First-principles data

With r2SCAN on r2SCAN+rVV10 geometries, we obtain for a C atom (bonded to 2 H and 2 C; C-C 1.52 Å; one of 3 alike) of intact adsorbed HexSH on Mo(110) surface with a 1/2 ML (2×1) oxygen overlayer in threefold sites (adsorption density 0.89 nm⁻²) (remark: at best metastable, as a reacted form is lower; the hole is probably overscreened in this small cell) a final-state partial charge on C from Bader analysis, including the charge of the core hole of -1.06 e and an extra electrons in the adsorbate's Bader volumes with the core hole relative to the ground state (overestimate of charge transfer) of 0.30.

With r2SCAN on r2SCAN+rVV10 geometries, we obtain for a C atom (in C2H3O2; bonded to 2 O and C) of reacted acetic acid (split into C2H3O2 (on Y) and H (on O)) on pristine bixbyite-type Y2O3(111) (adsorption density 0.52 nm⁻²) (remark: other products may be lower; less sure, as electrons probably drifted into a level that the hole pulls down) a final-state partial charge on C from Bader analysis, including the charge of the core hole of 0.45 e and an extra electrons in the adsorbate's Bader volumes with the core hole relative to the ground state (overestimate of charge transfer) of 0.36.

Calculations on a C atom (in a molecule with no bond to the surface; bonded to 3 H and N; one of 8 alike) of intact adsorbed Sn(NMe2)4 on hydroxylated α-cristobalite SiO2(101) (single silanols, 4.9 OH/nm²) (adsorption density 0.61 nm⁻²) with r2SCAN on r2SCAN+rVV10 geometries yield a Bader atomic charge q(C) in the electronic ground state of 0.28 e, a final-state partial charge on C from Bader analysis, including the charge of the core hole of -0.77 e, an extra electrons in the adsorbate's Bader volumes with the core hole relative to the ground state (overestimate of charge transfer) of 0.06 and a peak-to-peak variation of the initial-state carbon 1s shift among like atoms of 0.43 eV.

Calculations on a C atom (in C12H14Hf; bonded to 3 H and C; 1.1 Å above the adsorbate-free surface's top heavy atom) of the adsorbed product of the step O-H* + O-Hf(MeCp)2(OMe)* → (O)2Hf(MeCp)2* + MeOH (earlier: Hf(MeCp)2Me(OMe) binds at O-H and loses Me as CH4) on hydroxylated m-HfO2(-111) with terminal and bridging OH coverages of 2.3 and 2.3 nm⁻² (adsorption density 0.76 nm⁻²) with r2SCAN on r2SCAN+rVV10 geometries (remark: the product may have lower forms) yield a Bader atomic charge q(C) in the electronic ground state of 0.02 e, a final-state partial charge on C from Bader analysis, including the charge of the core hole of -1.13 e and an extra electrons in the adsorbate's Bader volumes with the core hole relative to the ground state (overestimate of charge transfer) of 0.12.

With r2SCAN on r2SCAN+rVV10 geometries, we obtain for a C atom (in CH3O2S; bonded to 3 H and S) of reacted MeSO3H (split into CH3O2S (on Ti) and OH (on Ti)) on bare TiN(100) surface (adsorption density 0.86 nm⁻²) (remark: other products may be lower) a Bader atomic charge q(C) in the electronic ground state of -0.19 e.

With r2SCAN on r2SCAN+rVV10 geometries, we obtain for a C atom (bonded to 3 H and C) of intact adsorbed EtSH on bare, unpassivated (001) surface of the C54 polymorph of TiSi2 (adsorption density 0.64 nm⁻²) (remark: the thin slab distorts; the surface is metastable, as it has a lower form; the hole is probably overscreened in this small cell; a charge-transfer final state, so the main line may lie higher) a final-state partial charge on C from Bader analysis, including the charge of the core hole of -1.14 e and an extra electrons in the adsorbate's Bader volumes with the core hole relative to the ground state (overestimate of charge transfer) of 0.55.

With r2SCAN on r2SCAN+rVV10 geometries, we obtain for a C atom (in a molecule with no bond to the surface; bonded to 3 H and C) of intact adsorbed EtOH on Si(100)-2×1 surface saturated with H–Si–Si–OH dimers, all oriented the same way within a row (adsorption density 0.85 nm⁻²) a Bader atomic charge q(C) in the electronic ground state of 0.03 e, a final-state partial charge on C from Bader analysis, including the charge of the core hole of -1.12 e and an extra electrons in the adsorbate's Bader volumes with the core hole relative to the ground state (overestimate of charge transfer) of 0.07.

With DFT (r2SCAN), we obtain for C on O's site next to a vacancy of O in HfZrO4 [Pc] (polar orthorhombic phase, Hf and Zr in alternate (001) planes, charge 0, on the O site with 2 Zr at 2.03 to 2.16 Å and 1 Hf at 2.13 Å and the O site with 2 Zr at 2.04 to 2.16 Å and 1 Hf at 2.13 Å, atom: C with 2 Zr at 2.11 to 2.18 Å, 2 Hf at 2.20 to 2.32 Å and 2 O at 2.63 to 2.67 Å, part of the defect) a ground-state q_Bader(C) of -1.93 e.

Calculations on Cl on C's site in 4H-SiC [P63mc] (4H polytype, charge +3, on the C site with 4 Si at 1.89 Å, atom: C with 4 Si at 1.82 to 1.91 Å, 3.2 Å from the defect) with DFT (r2SCAN) yield a ground-state q_Bader(C) of -2.72 e and a C Bader charge variation ΔQ with respect to the perfect lattice of 0.01 e.

With r2SCAN on r2SCAN+rVV10 geometries, we obtain for a C atom (in C2H5Zn; bonded to 3 H and C) of the adsorbed product of the step ZnEt2 → ZnEt* + Et* on bare Ru(0001) (coverage 0.99 per nm²) (remark: the product may have lower forms) a Bader atomic charge q(C) in the electronic ground state of 0.01 e.

With r2SCAN on r2SCAN+rVV10 geometries, we obtain for a C atom (bonded to H and 2 C; one of 4 alike) of intact adsorbed MgCp2 on bare RuAl(110) surface (adsorption density 1.00 nm⁻²) (remark: partly dissociated, with a bond stretched by over 18%; at best metastable, as a reacted form is lower) a Bader atomic charge q(C) in the electronic ground state of -0.14 e, a final-state partial charge on C from Bader analysis, including the charge of the core hole of -1.25 e and an extra electrons in the adsorbate's Bader volumes with the core hole relative to the ground state (overestimate of charge transfer) of 0.72.

Calculations on a C atom (bonded to 3 H and C) of intact adsorbed EtOH on adsorbate-free Cu (100) facet (adsorption density 0.99 nm⁻²) with r2SCAN on r2SCAN+rVV10 geometries yield a Bader atomic charge q(C) in the electronic ground state of 0.05 e.

Calculations on a C atom (in C6H18HfN3; bonded to 3 H and N; one of 6 alike) of the adsorbed product of the step O-H* + Hf(NMe2)4 → O-Hf(NMe2)3* + HNMe2 on hydroxylated monoclinic ZrO2(-111), with 4.5 bridging OH per nm² (coverage 0.75 per nm²) with r2SCAN on r2SCAN+rVV10 geometries (remark: the product may have lower forms) yield a Bader atomic charge q(C) in the electronic ground state of 0.37 e, a final-state partial charge on C from Bader analysis, including the charge of the core hole of -0.77 e, an extra electrons in the adsorbate's Bader volumes with the core hole relative to the ground state (overestimate of charge transfer) of 0.15 and a peak-to-peak variation of the initial-state carbon 1s shift among like atoms of 0.48 eV.

Calculations on a C atom (in C4H10AlO; bonded to 3 H and C; one of 2 alike) of reacted AlMe2(OiPr) (split into C4H10AlO (on W) and CH3 (on W)) on adsorbate-free W (110) facet (adsorption density 0.88 nm⁻²) with r2SCAN on r2SCAN+rVV10 geometries (remark: other products may be lower) yield a Bader atomic charge q(C) in the electronic ground state of 0.01 e, a final-state partial charge on C from Bader analysis, including the charge of the core hole of -1.11 e, an extra electrons in the adsorbate's Bader volumes with the core hole relative to the ground state (overestimate of charge transfer) of 0.46 and a peak-to-peak variation of the initial-state carbon 1s shift among like atoms of 0.19 eV.

Calculations on a C atom (in C4H10Ga; bonded to 2 H, C and Ga; one of 2 alike) of the adsorbed product of the step O-H* + GaEt3 → O-GaEt2* + C2H6 on (0001) face of wurtzite-structure ZnO after hydroxylation, carrying 5.6 OH bridges per nm² (adsorption density 0.92 nm⁻²) with r2SCAN on r2SCAN+rVV10 geometries (remark: the slab has an unscreened polarization field; the product may have lower forms) yield a Bader atomic charge q(C) in the electronic ground state of -0.30 e, a final-state partial charge on C from Bader analysis, including the charge of the core hole of -1.16 e, an extra electrons in the adsorbate's Bader volumes with the core hole relative to the ground state (overestimate of charge transfer) of 0.16 and a peak-to-peak variation of the initial-state carbon 1s shift among like atoms of 0.08 eV.

With r2SCAN on r2SCAN+rVV10 geometries, we obtain for a C atom (bonded to 3 H and O) of gaseous methoxo(methyl)bis(methylcyclopentadienyl)zirconium (Zr(MeCp)2Me(OMe)) (isolated molecule) a Bader atomic charge q(C) in the electronic ground state of 0.53 e and a final-state partial charge on C from Bader analysis, including the charge of the core hole of -0.53 e.

With r2SCAN on r2SCAN+rVV10 geometries, we obtain for a C atom (bonded to H and 2 C, and to Si of the surface; one of 3 alike) of intact adsorbed aniline on NiSi(010) (clean surface, Pnma indexing, b = shortest axis) (adsorption density 0.89 nm⁻²) (remark: the thin slab distorts; the surface is metastable, as it has a lower form) a Bader atomic charge q(C) in the electronic ground state of -0.44 e, a final-state partial charge on C from Bader analysis, including the charge of the core hole of -1.34 e, an extra electrons in the adsorbate's Bader volumes with the core hole relative to the ground state (overestimate of charge transfer) of 0.65 and a peak-to-peak variation of the initial-state carbon 1s shift among like atoms of 0.15 eV.

Calculations on a C atom (in C4H12NSi; bonded to 3 H and C; one of 3 alike) of the adsorbed product of the step N-H* + SiH2(NHtBu)2 → N-SiH2(NHtBu)* + tBuNH2 on β-Si3N4(0001) with 6.0 NH2 and 6.0 NH per nm² (coverage 0.67 per nm²) with r2SCAN on r2SCAN+rVV10 geometries (remark: the product may have lower forms) yield a Bader atomic charge q(C) in the electronic ground state of 0.00 e, a final-state partial charge on C from Bader analysis, including the charge of the core hole of -1.10 e, an extra electrons in the adsorbate's Bader volumes with the core hole relative to the ground state (overestimate of charge transfer) of 0.07 and a peak-to-peak variation of the initial-state carbon 1s shift among like atoms of 0.09 eV.

With r2SCAN on r2SCAN+rVV10 geometries, we obtain for a C atom (bonded to 3 H and Si; one of 2 alike) of intact adsorbed SiMe2(NMe2)2 on bare CoSi2(111), ending in a Si-Co-Si trilayer (coverage 0.91 per nm²) (remark: the hole is probably overscreened in this small cell) a final-state partial charge on C from Bader analysis, including the charge of the core hole of -1.46 e and an extra electrons in the adsorbate's Bader volumes with the core hole relative to the ground state (overestimate of charge transfer) of 0.39.

With r2SCAN on r2SCAN+rVV10 geometries, we obtain for a C atom (bonded to 3 H and N; C-N 1.44 Å) of intact adsorbed Al(NMe2)3 on bare NiAl(110) surface (adsorption density 1.08 nm⁻²) (remark: the hole is probably overscreened in this small cell) a final-state partial charge on C from Bader analysis, including the charge of the core hole of -0.74 e and an extra electrons in the adsorbate's Bader volumes with the core hole relative to the ground state (overestimate of charge transfer) of 0.40.

With r2SCAN on r2SCAN+rVV10 geometries, we obtain for a C atom (in C4H12NSi; bonded to 3 H and Si; one of 2 alike) of the adsorbed product of the step O-H* + SiMe2(NMe2)2 → O-SiMe2(NMe2)* + HNMe2 on hydroxylated α-Al2O3(0001), with 15.3 bridging OH per nm² (coverage 0.73 per nm²) (remark: the product may have lower forms) a Bader atomic charge q(C) in the electronic ground state of -0.73 e, a final-state partial charge on C from Bader analysis, including the charge of the core hole of -1.40 e and an extra electrons in the adsorbate's Bader volumes with the core hole relative to the ground state (overestimate of charge transfer) of 0.11.

With r2SCAN on r2SCAN+rVV10 geometries, we obtain for a C atom (bonded to 3 H and C; one of 4 alike) of gaseous diisopropylzinc (Zn(iPr)2) (isolated molecule) a Bader atomic charge q(C) in the electronic ground state of 0.02 e and a final-state partial charge on C from Bader analysis, including the charge of the core hole of -1.06 e.

Calculations on a C atom (in C3H9Si; bonded to 3 H and Si; one of 3 alike) of reacted SiMe3Cl (split into C3H9Si (on Ir) and Cl (on Ir)) on bare Ir(111) (coverage 0.98 per nm²) with r2SCAN on r2SCAN+rVV10 geometries (remark: other products may be lower) yield a Bader atomic charge q(C) in the electronic ground state of -0.72 e, a final-state partial charge on C from Bader analysis, including the charge of the core hole of -1.41 e, an extra electrons in the adsorbate's Bader volumes with the core hole relative to the ground state (overestimate of charge transfer) of 0.55 and a peak-to-peak variation of the initial-state carbon 1s shift among like atoms of 0.06 eV.

With DFT (r2SCAN), we obtain for C on N's site at the inversion domain boundary of the type IDB* on (10-10) in aluminum nitride (AlN) [#186] (q = -1) a Bader charge of C at the site nearest the fault plane of -3.10 e, a shortest interatomic distance from C at the site adjacent to the fault plane (closest site) of 1.875 Å, a QTAIM charge of C at a site remote from the fault of -3.09 e and a C nearest-neighbour distance far from the fault plane of 1.885 Å.

Calculations on zirconium carbide (ZrC) [#225] with DFT (r2SCAN) yield a Bader charge of C (on the site beside 6 Zr) of -1.98 e and a Bader charge of Zr (on the site beside 6 C) of 1.98 e.

Calculations on a C atom (bonded to H, 2 C and Ru; C-C 1.43 to 1.52 Å, C-Ru 2.16 Å; one of 2 alike) of gaseous (benzene)(1,3-cyclohexadiene)ruthenium (Ru(C6H6)(chd)) (isolated molecular species) with r2SCAN on r2SCAN+rVV10 geometries yield a Bader atomic charge q(C) in the electronic ground state of -0.08 e and a final-state partial charge on C from Bader analysis, including the charge of the core hole of -1.10 e.

With r2SCAN on r2SCAN+rVV10 geometries, we obtain for a C atom (bonded to 3 H and C; one of 4 alike) of intact adsorbed SiH3(NiPr2) on bare MgO(100) surface (adsorption density 0.71 nm⁻²) a Bader atomic charge q(C) in the electronic ground state of 0.06 e, a final-state partial charge on C from Bader analysis, including the charge of the core hole of -1.09 e, an extra electrons in the adsorbate's Bader volumes with the core hole relative to the ground state (overestimate of charge transfer) of 0.10 and a peak-to-peak variation of the initial-state carbon 1s shift among like atoms of 0.19 eV.